Calculated properties

Within r2SCAN, CuPdTe2 (C2/m) is found to have a R at λ = 450 nm of 40 %, a R at λ = 550 nm of 57 %, a R at λ = 633 nm of 63 % and a R at λ = 650 nm of 63 %.
Rh₂HfP₂ (P-3m1) was studied in r2SCAN, where its R at λ = 450 nm equals 48 %, its R at λ = 550 nm equals 44 %, its R at λ = 633 nm equals 46 % and its R at λ = 650 nm equals 47 %.
Within r2SCAN, Pt₃HfY₂Si₄ (P-4m2) is found to have a R at λ = 450 nm of 46 %, a R at λ = 550 nm of 52 %, a R at λ = 633 nm of 49 % and a R at λ = 650 nm of 49 %.
Fe2P-type NiCoP was studied in r2SCAN, where its R at λ = 450 nm equals 51 %, its R at λ = 550 nm equals 52 %, its R at λ = 633 nm equals 51 % and its R at λ = 650 nm equals 51 %.
Al₈Pd₂Co (C2/m) was studied in r2SCAN, where its R at λ = 450 nm equals 54 %, its R at λ = 550 nm equals 52 %, its R at λ = 633 nm equals 55 % and its R at λ = 650 nm equals 56 %.
Within r2SCAN, CuCo₄La (P-6m2) is found to have a R at λ = 450 nm of 53 %, a R at λ = 550 nm of 59 %, a R at λ = 633 nm of 60 % and a R at λ = 650 nm of 61 %.
Al₉Sr₄Ba (R-3m) was studied in r2SCAN, where its R at λ = 450 nm equals 56 %, its R at λ = 550 nm equals 57 %, its R at λ = 633 nm equals 53 % and its R at λ = 650 nm equals 53 %.
Within r2SCAN, SrCo2Zn3 (P6/mmm) is found to have a R at λ = 450 nm of 50 %, a R at λ = 550 nm of 62 %, a R at λ = 633 nm of 63 % and a R at λ = 650 nm of 63 %.
AlNi₂Ba₂ (C2/c) was studied in r2SCAN, where its R at λ = 450 nm equals 51 %, its R at λ = 550 nm equals 53 %, its R at λ = 633 nm equals 55 % and its R at λ = 650 nm equals 55 %.
Ru₂MoMg (Fm-3m) was studied in r2SCAN, where its R at λ = 450 nm equals 67 %, its R at λ = 550 nm equals 67 %, its R at λ = 633 nm equals 64 % and its R at λ = 650 nm equals 63 %.
Al₆Ga₂Ni (P-62m) was studied in r2SCAN, where its R at λ = 450 nm equals 74 %, its R at λ = 550 nm equals 70 %, its R at λ = 633 nm equals 75 % and its R at λ = 650 nm equals 75 %.
Ga₂Pd₅MgCa₂ (P4/mbm) was studied in r2SCAN, where its R at λ = 450 nm equals 54 %, its R at λ = 550 nm equals 60 %, its R at λ = 633 nm equals 62 % and its R at λ = 650 nm equals 64 %.
NiCoTi₂ (P4/mmm) was studied in r2SCAN, where its R at λ = 450 nm equals 51 %, its R at λ = 550 nm equals 42 %, its R at λ = 633 nm equals 44 % and its R at λ = 650 nm equals 44 %.
La2AlGe3 (Pmm2) was studied in r2SCAN, where its R at λ = 450 nm equals 45 %, its R at λ = 550 nm equals 52 %, its R at λ = 633 nm equals 62 % and its R at λ = 650 nm equals 63 %.
Within r2SCAN, ZnMg₂Ca (Cmcm) is found to have a R at λ = 450 nm of 81 %, a R at λ = 550 nm of 78 %, a R at λ = 633 nm of 73 % and a R at λ = 650 nm of 72 %.
Within r2SCAN, Al₃Be₂NiHf₃ (P-62m) is found to have a R at λ = 450 nm of 56 %, a R at λ = 550 nm of 55 %, a R at λ = 633 nm of 57 % and a R at λ = 650 nm of 57 %.
In₂PtZr (Cmcm) was studied in r2SCAN, where its R at λ = 450 nm equals 50 %, its R at λ = 550 nm equals 57 %, its R at λ = 633 nm equals 55 % and its R at λ = 650 nm equals 55 %.
AuAg₂ (Cmcm) was studied in r2SCAN, where its R at λ = 450 nm equals 53 %, its R at λ = 550 nm equals 87 %, its R at λ = 633 nm equals 89 % and its R at λ = 650 nm equals 90 %.
InPd₂La₂ (Immm) was studied in r2SCAN, where its R at λ = 450 nm equals 41 %, its R at λ = 550 nm equals 51 %, its R at λ = 633 nm equals 55 % and its R at λ = 650 nm equals 55 %.
CoHfSi₃ (Cmmm) was studied in r2SCAN, where its R at λ = 450 nm equals 48 %, its R at λ = 550 nm equals 49 %, its R at λ = 633 nm equals 48 % and its R at λ = 650 nm equals 48 %.
Within r2SCAN, LaPdPO (P4/nmm) is found to have a R at λ = 450 nm of 30 %, a R at λ = 550 nm of 34 %, a R at λ = 633 nm of 22 % and a R at λ = 650 nm of 19 %.
Zr2B (C2/m) was studied in r2SCAN, where its R at λ = 450 nm equals 52 %, its R at λ = 550 nm equals 57 %, its R at λ = 633 nm equals 60 % and its R at λ = 650 nm equals 60 %.
Zn₂CuLa₃ (P4/mmm) was studied in r2SCAN, where its R at λ = 450 nm equals 62 %, its R at λ = 550 nm equals 60 %, its R at λ = 633 nm equals 58 % and its R at λ = 650 nm equals 58 %.
Within r2SCAN, InRh₂Mg₂Sc₅ (P4/mbm) is found to have a R at λ = 450 nm of 46 %, a R at λ = 550 nm of 50 %, a R at λ = 633 nm of 51 % and a R at λ = 650 nm of 51 %.
Pt₅CrSb (P4/mmm) was studied in r2SCAN, where its R at λ = 450 nm equals 64 %, its R at λ = 550 nm equals 64 %, its R at λ = 633 nm equals 62 % and its R at λ = 650 nm equals 62 %.
Within r2SCAN, Au₅Pd₆Sb (Immm) is found to have a R at λ = 450 nm of 51 %, a R at λ = 550 nm of 58 %, a R at λ = 633 nm of 63 % and a R at λ = 650 nm of 64 %.
PtCo₄Sc₅ (P4/mmm) was studied in r2SCAN, where its R at λ = 450 nm equals 49 %, its R at λ = 550 nm equals 44 %, its R at λ = 633 nm equals 45 % and its R at λ = 650 nm equals 44 %.
Within r2SCAN+rVV10, RhLa₅Te₄ (I4/mmm) is found to have a R at λ = 450 nm of 28 %, a R at λ = 550 nm of 22 %, a R at λ = 633 nm of 23 % and a R at λ = 650 nm of 23 %.
Within r2SCAN, ZrPb₄Sb₃O₁₃ (R3m) is found to have a R at λ = 450 nm of 15 %, a R at λ = 550 nm of 13 %, a R at λ = 633 nm of 12 % and a R at λ = 650 nm of 11 %.
Within r2SCAN+rVV10, SrCuSb2 (P4/nmm) is found to have a R at λ = 450 nm of 23 %, a R at λ = 550 nm of 45 %, a R at λ = 633 nm of 59 % and a R at λ = 650 nm of 61 %.
Sn₂InSb₃ (I4/mmm) was studied in r2SCAN+rVV10, where its R at λ = 450 nm equals 81 %, its R at λ = 550 nm equals 82 %, its R at λ = 633 nm equals 79 % and its R at λ = 650 nm equals 79 %.
Within r2SCAN, CuVTi (P4/nmm) is found to have a R at λ = 450 nm of 54 %, a R at λ = 550 nm of 57 %, a R at λ = 633 nm of 56 % and a R at λ = 650 nm of 55 %.